{"formula": "gaseous GeMe3Br⁻", "case": "doublet, in loosely held pieces, anion of: bromotrimethylgermane", "xc": "ωB97X-D3(BJ)", "remark": "the ion is at best metastable", "stockholder (Hirshfeld) charge on Ge [e]": 0.23, "stockholder (Hirshfeld) charge on Br [e]": -0.76, "Hirshfeld Nα − Nβ for the Ge atom": 0.71, "Hirshfeld Nα − Nβ for the Br atom": 0.00}
{"formula": "gaseous GeI3⁺", "case": "singlet, cation of: triiodogermyl radical", "xc": "ωB97X-D3(BJ)", "stockholder (Hirshfeld) charge on Ge [e]": 0.38, "Hirshfeld charge on each I atom [e]": 0.21}
{"formula": "gaseous GeMe3Et", "case": "name: ethyltrimethylgermane", "xc": "ωB97X-D3(BJ)", "stockholder (Hirshfeld) charge on Ge [e]": 0.40, "net charge on each methyl ligand from Hirshfeld population analysis [e]": -0.10, "Hirshfeld charge of the ethyl ligand [e]": -0.09}
{"formula": "gaseous GeH2⁺", "case": "doublet, in loosely held pieces, cation of: germylene", "xc": "ωB97X-D3(BJ)", "stockholder (Hirshfeld) charge on Ge [e]": 0.82, "Hirshfeld charge on each H atom [e]": 0.09, "Hirshfeld Nα − Nβ for the Ge atom": 0.95, "Hirshfeld spin density on each hydrogen atom": 0.02}
{"formula": "gaseous GeCp2⁺", "case": "doublet, in loosely held pieces, cation of: bis(cyclopentadienyl)germanium", "xc": "ωB97X-D3(BJ)", "stockholder (Hirshfeld) charge on Ge [e]": 0.42, "Hirshfeld Nα − Nβ for the Ge atom": 0.03}
{"formula": "gaseous GeH(OMe)2⁻", "case": "singlet, anion of: hydridodimethoxogermanium", "xc": "ωB97X-D3(BJ)", "stockholder (Hirshfeld) charge on Ge [e]": -0.03, "Hirshfeld charge on the terminal H atom bonded to the central Ge [e]": -0.16, "algebraically smallest sum of Hirshfeld atomic charges over one CH₃O ligand [e]": -0.41, "max q_Hirshfeld(OMe ligand) [e]": -0.40}
{"formula": "gaseous GeH", "case": "name: germylidyne radical", "xc": "ωB97X-D3(BJ)", "stockholder (Hirshfeld) charge on Ge [e]": 0.11, "stockholder (Hirshfeld) charge on H [e]": -0.11, "Hirshfeld Nα − Nβ for the Ge atom": 0.97, "Hirshfeld Nα − Nβ for the H atom": 0.03}
{"formula": "gaseous GeH(OH)3⁺", "case": "doublet, cation of: trihydroxygermane", "xc": "ωB97X-D3(BJ)", "stockholder (Hirshfeld) charge on Ge [e]": 0.74, "Hirshfeld charge on the terminal H atom bonded to the central Ge [e]": 0.05, "algebraically smallest sum of Hirshfeld atomic charges over one hydroxo ligand [e]": -0.04, "highest Hirshfeld charge on an OH ligand [e]": 0.13, "Hirshfeld Nα − Nβ for the Ge atom": 0.00, "Hirshfeld spin population ρ_spin of the single-atom H substituent on the central Ge": 0.00}
{"formula": "gaseous GeH(CF3)⁻", "case": "doublet, anion of: hydrido(trifluoromethyl)germanium", "xc": "ωB97X-D3(BJ)", "stockholder (Hirshfeld) charge on Ge [e]": -0.40, "stockholder (Hirshfeld) charge on H [e]": -0.16, "Hirshfeld charge on the CF₃ group [e]": -0.44, "Hirshfeld Nα − Nβ for the Ge atom": 0.87, "Hirshfeld Nα − Nβ for the H atom": 0.03, "Hirshfeld-integrated spin density ρs on the trifluoromethyl group": 0.10}
{"formula": "gaseous Ge(OMe)3", "case": "name: trimethoxogermanium", "xc": "ωB97X-D3(BJ)", "stockholder (Hirshfeld) charge on Ge [e]": 0.48, "charge on each OCH3 ligand (Hirshfeld) [e]": -0.16, "Hirshfeld Nα − Nβ for the Ge atom": 0.60, "spin population on each methoxido ligand from Hirshfeld analysis": 0.13}
{"formula": "gaseous GeH3(SH)⁻", "case": "doublet, anion of: (sulfanyl)germane", "xc": "ωB97X-D3(BJ)", "remark": "the ion is at best metastable", "stockholder (Hirshfeld) charge on Ge [e]": -0.10, "lowest Hirshfeld charge on a terminal H atom bonded to the central Ge [e]": -0.16, "most positive Hirshfeld partial charge on a single terminal H at the Ge centre [e]": -0.13, "q_Hirshfeld(SH) [e]": -0.48, "Hirshfeld Nα − Nβ for the Ge atom": 0.51, "min ρ_spin(terminal H on central Ge, Hirshfeld)": 0.03}
{"formula": "gaseous GeH2(NH3)", "case": "name: amminedihydridogermanium", "xc": "ωB97X-D3(BJ)", "stockholder (Hirshfeld) charge on Ge [e]": -0.05, "Hirshfeld charge on each terminal H atom bonded to the central Ge [e]": -0.13, "Hirshfeld ligand charge q(NH₃) [e]": 0.31}